DFT results

| formula | space group | system | theory | remark | result |
|---|---|---|---|---|---|
| orthorhombic HfZnCuLiS4 | P222 | - | DFT (PBEsol) | - | hole mass (harmonic mean over directions) 1.306 m_e; shear modulus (Hill average) 16.85 GPa; Young's modulus (Hill average) 46.39 GPa; highest zone-centre vibration of the computed cell 398.6 cm⁻¹; energy of mixing from Cu2ZnHfS4 and Li2ZnHfS4 in the P-42m structure 4.558 meV/atom; Poisson's ratio (Hill average) 0.376 |
| rhombohedral Ga2CaP2O7 | R32 | - | DFT (PBEsol) | - | hole mass (harmonic mean over directions) 1.868 m_e |
| orthorhombic NaH3O2 | Pbca | two-dimensional (2D) nanosheet, 2L | rVV10 | doubtful | hole mass (harmonic mean over directions) 7.015 m_e |
| trigonal SnB2O3F2 | P31m | - | rVV10 | - | hole mass (harmonic mean over directions) 1.535 m_e; shear modulus (Hill average) 50.53 GPa; Young's modulus (Hill average) 122.5 GPa; elastic constant C11 228.8 GPa; elastic constant C12 62.57 GPa |
| tetragonal Ca4K2RbCsSb4 | I4mm | - | DFT (PBEsol) | doubtful | hole mass (harmonic mean over directions) 2.594 m_e |
| triclinic CuBaO4 | P-1 | - | LDA+U | doubtful | hole mass (harmonic mean over directions) 2.395 m_e |
| Hf3ZrO8 | Pm | - | DFT (PBEsol) | - | hole mass (harmonic mean over directions) 1.029 m_e; median energy of the optical transitions 8.498 eV; energy of mixing from HfO2 and ZrO2 in the Pnma structure 0.597 meV/atom |
| orthorhombic Zn2Mg6SeS5Te2 | Fmm2 | - | DFT (r2SCAN) | - | hole mass (harmonic mean over directions) 0.628 m_e; energy of mixing from Mg3ZnSe3Te and Mg3ZnS3Te in the Pmm2 structure 5.093 meV/atom |
| Cu4In2Al2S6TeSe | P1 | - | DFT (r2SCAN) | - | hole mass (harmonic mean over directions) 0.488 m_e; energy of mixing from Cu2InAlS3Se and Cu2InAlS3Te in the P1 structure 3.268 meV/atom |
| monoclinic GeAsSe | C2/m | - | r2SCAN+D3(BJ) | - | hole mass (harmonic mean over directions) 0.422 m_e |
| KLiTlSb | R3m | - | DFT-LDA | doubtful: the gap is so narrow that the bands may be inverted | hole mass (harmonic mean over directions) 0.412 m_e |
| rhombohedral ZnCd4SeTe4 | R3m | - | vdW-DF3-opt2 | doubtful: the gap is so narrow that the bands may be inverted | hole mass (harmonic mean over directions) 0.107 m_e |
| monoclinic ZrBrCl | P2_1/m | - | DFT-LDA | doubtful: the gap is so narrow that the bands may be inverted | hole mass (harmonic mean over directions) 0.790 m_e |
| monoclinic Bi4Te3SeS2 | Cm | - | DFT-LDA | doubtful: the gap is so narrow that the bands may be inverted | hole mass (harmonic mean over directions) 0.196 m_e |
| rhombohedral AgKF6 | R-3m | - | mBEEF | doubtful | hole mass (harmonic mean over directions) 4.519 m_e |
| Li2TlI3 | P-4m2 | - | DFT (PBEsol) | - | hole mass (harmonic mean over directions) 0.824 m_e; shear modulus (Hill average) 5.95 GPa; Young's modulus (Hill average) 16.11 GPa; elastic constant C11 30.98 GPa; elastic constant C12 9.59 GPa; elastic constant C13 13.64 GPa |
| monoclinic Ag3ScP2O8 | C2/m | - | rMS-RPBEl | doubtful | hole mass (harmonic mean over directions) 4.808 m_e |
| tetragonal Cd2GeTe4 | I-42m | - | hybrid DFT (HSE06) | doubtful | hole mass (harmonic mean over directions) 0.388 m_e |
| ZnGePAs | Cc | - | v2-sregTM | - | hole mass (harmonic mean over directions) 0.176 m_e |
| trigonal chromium selenide bromide | P3m1 | - | DFT-LDA | - | hole mass (harmonic mean over directions) 1.621 m_e; shear modulus (Hill average) 19.37 GPa; Young's modulus (Hill average) 48.82 GPa; elastic constant C11 108.7 GPa; elastic constant C12 29.04 GPa; elastic constant C13 14.56 GPa |
| tetragonal HgCd4Te5 | I-4m2 | - | rev-vdW-DF2 | - | hole mass (harmonic mean over directions) 0.080 m_e |
| Al3GaGe4O14 | P1 | - | DFT (r2SCAN) | doubtful | hole mass (harmonic mean over directions) 4.901 m_e |
| monoclinic SnZrS4 | C2/c | two-dimensional (2D) nanosheet, 1-layer-thick film | r2SCAN+D3(BJ) | - | hole mass (harmonic mean over directions) 0.497 m_e |
| K4Mg4As2BiSb | I4mm | - | DFT (PBEsol) | doubtful | hole mass (harmonic mean over directions) 0.515 m_e |